Compound & Space group & Theory & Electron band mass [m₀] \\
\hline
BiScWO$_6$ & No. 163 & r²SCAN & 0.75 \\
AgSCl & No. 8 & r²SCAN+rVV10 & 0.64 \\
RbCmSe4 & P4/nbm & r²SCAN+rVV10 & 0.53 \\
Ag2PbSiS4 & I222 & r²SCAN & 0.56 \\
C12H10Br2CdN4S4 & P21212 & r²SCAN+rVV10 & 4.20 \\
hexagonal antiperovskite Ba$_3$SbN & - & r²SCAN+rVV10 & 0.41 \\
LaCuMnSe3 & P21/m & r²SCAN & 0.64 \\
Mn$_3$V(PO$_4$)$_4$ & No. 6 & r²SCAN+U & 2.50 \\